Compound & Symmetry & Case & Theory & Remark & Unstable SFE with out-of-plane relaxation only [mJ/m²] \\
\hline
boron nitride & F-43m, no. 216 & shear displacement of 1/2[1-10] across the (111) slip plane, shuffle set, 3% tensile strain normal to the slip plane, including work against the constant normal stress & HSE06 on r2SCAN geometries & not checked against measurements; the crystal is soft or unstable, so it depends on the cell's height & 6861 \\